DFT results

formula & symmetry & system & theory & remark & highest zone-center phonon [cm-1] \\
\hline
trigonal Al$_{4}$In$_{2}$N$_{3}$As$_{3}$ & P3m1 & cell parameters taken from In$_{2}$Al$_{4}$N$_{3}$P$_{3}$ & MACE-MPA-0 (machine-learned potential) & without LO-TO splitting & 718 \\
tetragonal NiPd$_{2}$Co & P4/mmm & - & SevenNet-l3i5 (machine-learned potential) & without LO-TO splitting & 237 \\